formula  symmetry  system  functional  remark  result
bare NiAl (110) substrate  -  surface Al atom (bonded to 6 Ni and 4 Al, and to O of the adsorbate; 0.1 Å above the adsorbate-free surface's top heavy atom; one of 2 alike) beside reacted CO2 (split into O (on Al and Ni) and CO (on Ni)), θ = 1.08 nm⁻²  r²SCAN on r²SCAN+rVV10 geometries  other products may be lower  Al Bader charge (ground state) 1.82 e; Al Bader charge (core-hole state, incl. hole charge) 0.66 e
clean Ru(0001)  -  ordered monolayer of the alkyne C14H26 (R-C≡CH → RCC* + ½ H2, R = dodecyl), 3.97 molecules/nm², 1 per cell  BEEF-vdW on rev-vdW-DF2 geometries  not checked against measurements  reaction energy per molecule relative to the uncoated surface and gas-phase molecules (negative = favorable) -2.76 eV; bare-surface work function Φ_0 5.23 eV
SiO2 on the polar planes of SiC (4H polytype)  -  Si atom (bonded to 1 F at 1.59 Å and 3 C at 1.86 to 1.89 Å; bonded to the added F; 0.8 Å into the 4H-SiC from the interface at the Si face (0001) of 4H-SiC) at a Si dangling bond (backed by three C) with added F (charge 0; 0.1 Å into the 4H-SiC from the interface at the Si face (0001) of 4H-SiC) in a stack  HSE06 ΔSCF  atoms' shifts narrowly missed their lab check; one small model of the interface; the frozen core made Si's shifts 12% too large in test molecules  Si 2p core-level shift (CLS) referenced to the average binding energy inside the 4H-SiC with the defect absent 0.77 eV
anatase TiO2  -  point defect Cu_Ti, charge 0, spin 3/2, about C2v symmetry, nucleus: Cu with 6 O at 1.96 to 2.02 Å, part of the defect and with the most spin  HSE06  not checked against measurements; a lower, rearranged state exists  ⁶³Cu quadrupole coupling constant C_Q -12.7 MHz; η 0.21
*C2H5 → *CH3CH + *H on the Ni/Si-terminated NiSi(111) facet  -  -  RPBE//rev-vdW-DF2  the barrier may be too low, as DFT didn't follow the whole path  E_a from the adsorbed reactant 1.44 eV
an adlayer of dmap on Ni(111)  -  1.32 nm² cell, dmap: 1-dimethylamino-2-propoxide  RPBE//rev-vdW-DF2  not checked against measurements  ⟨ΔE_f⟩ per adsorbate at 0.8 nm⁻² vs. CH4(g), H2O(g), NH3(g), H2(g) 5.92 eV; ⟨ΔE_f⟩ per adsorbate at 1.5 nm⁻² vs. CH4(g), H2O(g), NH3(g), H2(g) 6.12 eV; ⟨ΔE_f⟩ per adsorbate at 2.3 nm⁻² vs. CH4(g), H2O(g), NH3(g), H2(g) 6.37 eV; ⟨ΔE_f⟩ per adsorbate at 3.0 nm⁻² vs. CH4(g), H2O(g), NH3(g), H2(g) 6.57 eV; ⟨ΔE_f⟩ per adsorbate at 3.8 nm⁻² vs. CH4(g), H2O(g), NH3(g), H2(g) 6.75 eV
perovskite SrTiO3 with 2 N for O and 1 O vacancy in 4 formula units  -  lowest arrangement found, stress-free, space group P1, pseudocubic axes a ≤ b ≤ c, single domain at 0 K and fixed strain  LDA  the same calculation in r2SCAN+rVV10 missed its lab check; the cell is polar, so this may be a frozen ferroelectric's response; omits the quantum motion that keeps real SrTiO3 non-polar  orientationally averaged static dielectric constant 57.3; static k-value in the a direction 55.7; static relative permittivity along the b axis 52.3; static dielectric constant along c 64.0
gas-phase dissociative electron attachment e⁻ + SbCl2(NMe2) → SbCl2⁻ + NMe2  -  -  PBE0-D3(BJ)//ωB97X-D3(BJ)  not checked against measurements; a ground state's spin is unsure  thermochemical threshold E_th(0 K) 0.50 eV
a-InGaZnO (In:Ga:Zn = 4:1:1)  -  In atom (with a share of the trapped electrons; neighbours O at 2.06, 2.10 and 2.16 Å; nearest metal In at 2.90 Å; 3.69 Å from the defect) at an O vacancy holding one H (charge -1; as H on metal; the missing O was bonded to 4 In; nearest metals In at 1.8 Å, In at 2.0 Å, In at 2.6 Å, In at 2.8 Å and In at 3.4 Å)  r²SCAN ΔSCF  not checked against measurements; a learned potential made the glass; it may ionize in a larger cell; metals trap two of the electrons, and in HSE06 such forms are almost never as stable as charge +1; without the cell's charged background, about 0.2 eV higher per unit of positive charge  In 3d core-level binding energy shift relative to the In average in the defect-free film -0.48 eV
a-GaZnO (Ga:Zn = 5:1)  -  Ga atom (neighbours O at 1.94, 1.94, 1.97 and 2.11 Å; H at 1.55 Å; nearest metal Ga at 2.88 Å; 1.55 Å from the defect) at interstitial H (charge -1; as H on metal; nearest metals Ga at 1.6 Å, Ga at 2.4 Å, Ga at 2.9 Å, Ga at 3.0 Å and Zn at 3.1 Å)  HSE06 on r²SCAN geometries  such values missed their lab check; a learned potential made the glass; usually not the lowest form at this charge  ⁷¹Ga QCC (C_Q) -36.5 MHz; quadrupole asymmetry parameter η 0.74
ordered In0.125Al0.875N  Cm, monoclinic  point defect Mn_Al, chemically ordered alloy, 4b site, 4 N neighbors, mean bond length 1.90 Å  DD-RSH-CAM  this method missed its lab check on levels  ZPL of the conduction-band-to-defect transition (initial charge state 0) 3.01 eV; relaxation energy for electron capture in charge state 0 0.87 eV; mean phonon energy ħω for electron capture at q = 0 85 meV; Huang–Rhys factor (lower bound) for electron capture in the 0 charge state 10.1; classical NMP barrier (e⁻ capture, initial charge state 0) 1.32 eV; PL peak position for radiative electron capture by the 0 charge state 2.14 eV
otherwise H-covered Si(110)  -  reaction NH3(g) → NH2* + H* (dissociative adsorption) at two top atoms that surface each other across a trough (bare Si and bare Si), 1.25 nm² cell  rev-vdW-DF2//r²SCAN+rVV10  not checked against measurements  adsorption energy before reaction, E(adsorbed) − E(separated) -1.67 eV; E_rxn (product vs. separated reactants) -2.45 eV